* cubic GaIn3P4 [P-43m]: r2SCAN+rVV10 shear modulus 38 GPa, tensile modulus 98 GPa
* monoclinic C2Nb2Ti [C2/c]: DFT (PBEsol) shear modulus 108 GPa, tensile modulus 279 GPa
* tetragonal MgO4SnZn [P4_122]: r2SCAN+rVV10 shear modulus 75 GPa, tensile modulus 194 GPa
* hexagonal CdN3Ti4 [P6_3/mmc]: r2SCAN meta-GGA shear modulus 113 GPa, tensile modulus 283 GPa
* orthorhombic BaGd2NiO5 [Immm]: r2SCAN+U shear modulus 70 GPa, tensile modulus 181 GPa
* Pt5B2 [C2/c]: r2SCAN+rVV10 shear modulus 35 GPa, tensile modulus 99 GPa
* monoclinic O48Pb15ReTi16 [Cm]: r2SCAN meta-GGA shear modulus 43 GPa, tensile modulus 106 GPa
* lautite (CuAsS) [Pnma]: r2SCAN meta-GGA shear modulus 34 GPa, tensile modulus 90 GPa